Computed values

* clean (001) face of ZrO₂ in the monoclinic phase, surface Zr atom (bonded to 6 O, and to O of the adsorbate; 1.1 Å below the adsorbate-free surface's top heavy atom) beside reacted MeOH (split into CH3O (on Zr) and H (on O)), at a coverage of 0.93/nm²: HSE06 ΔSCF on r2SCAN+rVV10 geometries (remark: its lab check passed, but had no case like this; the surface is metastable, as it has a lower form; other products may be lower; less sure for a transition metal in a compound) Zr 3d5/2 CLS relative to the substrate component 0.35 eV